Simulation summary

According to r²SCAN-D4/SMD//B3LYP-D4, the aqueous cleavage of the Si-O bond of SiF2-O in the ring SiF2O(SiH2O) (a cluster model of strained SiO2) by F⁻ (3 additional explicit water molecules, 1 M etchant, associative mechanism) (remark: this method missed its lab check; rough, as its top isn't a saddle) has a Gibbs energy of activation at 25 °C taken as the largest increase from the reactants or any preceding minimum of 30.4 kJ/mol and a log10 of the Eyring rate constant per bond (s⁻¹) at 25 °C and 1 M etchant of 7.5.
At the r²SCAN-D4/SMD//B3LYP-D4 level, the solution-phase Si-Si bond oxidation of Si(SiH3)F2-SiH3 (Si cluster model, oxidizer: H2O2, solvent: water) (reactants plus 2 explicit H2O, etchant conc. 1 M, multistep oxidative route) (remark: this method missed its lab check) shows a Gibbs energy of activation at 25 °C taken as the largest increase from the reactants or any preceding minimum of 40.6 kJ/mol and a log10 of the Eyring rate constant per bond (s⁻¹) at 25 °C and 1 M etchant of 5.7.
At the LC-ωPBE-D3(BJ)/SMD//B3LYP-D4 level, rupture of the In–O bond of In(OH)2(H2O)-OIn(OH)2(H2O) (a molecular model of In2O3) on attack by acetic acid in water (extra explicit waters: 3, etchant: 1 M, path: new group binds to the metal first) (remark: this method missed its lab check; the metal has fewer neighbors than in many solids, so may react far more easily than its film; the metal may hold too few waters; ωB97M-V's barriers on metals are below measured ones; forms with a further bridge, which can be much lower, were left out) shows a Gibbs energy of activation at 25 °C taken as the largest increase from the reactants or any preceding minimum of 39.5 kJ/mol and a log10 of the Eyring rate constant per bond (s⁻¹) at 25 °C and 1 M etchant of 5.9.
According to ωB97M-V/C-PCM//B3LYP-D4, Ge-Si bond breaking by H2O, with assistance from NH3, in the water-solvated Ge(OH)3-SiH3 cluster model of SiGe (3 additional explicit water molecules, 1 M etchant, associative mechanism) (remark: this method missed its lab check; ωB97M-V's barriers for Ge and SiGe are far above those from measured etch rates) has a Gibbs energy of activation at 25 °C taken as the largest increase from the reactants or any preceding minimum of 118.0 kJ/mol and a log10 of the Eyring rate constant per bond (s⁻¹) at 25 °C and 1 M etchant of -7.9.
At the PBE0-D3(BJ)/SMD//B3LYP-D4 level, Ge–O bond cleavage in Ge(OH)3-OGe(OH)3 (a cluster model of GeO2) by F⁻ in aqueous solution (2 additional explicit water molecules, 1 M etchant, associative mechanism) (remark: this method missed its lab check) shows a Gibbs energy of activation at 25 °C taken as the largest increase from the reactants or any preceding minimum of 53.0 kJ/mol and a log10 of the Eyring rate constant per bond (s⁻¹) at 25 °C and 1 M etchant of 3.5.
At the ωB97M-V/SMD//B3LYP-D4 level, Si–O bond cleavage in Si(OSiH3)2(OH)-OH (a cluster model of SiO2) by H3PO4 together with H3O⁺ in aqueous solution (microsolvated by 3 additional H2O, c(preassociated etchant) = 1 mol/L, competing associative path, not the lowest path found) (remark: this method missed its lab check) shows a Gibbs energy of activation at 25 °C taken as the largest increase from the reactants or any preceding minimum of 70.2 kJ/mol.
According to ωB97M-V/SMD//B3LYP-D4, the oxidation of the Ge–Si bond in the SiGe cluster model Ge(SiH3)F2-SiH3 by HO2⁻ in water (3 further explicit waters, etchant at 1 mol/L, a third alternative to the lowest path found, multistep oxidation) (remark: this method missed its lab check; rough, as a constrained structure stands in for a saddle; ωB97M-V's barriers for Ge and SiGe are far above those from measured etch rates) has a Gibbs energy of activation at 25 °C taken as the largest increase from the reactants or any preceding minimum of 63.7 kJ/mol.
At the ωB97M-V/C-PCM//B3LYP-D4 level, aqueous Si–N bond breaking in Si(OH)3–NHSi(OH)3 (model cluster for silicon nitride) by the HO2⁻ ion without breaking its O–O bond (3 additional explicit water molecules, 1 M etchant, associative mechanism) (remark: this method missed its lab check; ωB97M-V's Si-N barriers are far below those from measured etch rates) shows a Gibbs energy of activation at 25 °C taken as the largest increase from the reactants or any preceding minimum of 52.8 kJ/mol and a log10 of the Eyring rate constant per bond (s⁻¹) at 25 °C and 1 M etchant of 3.5.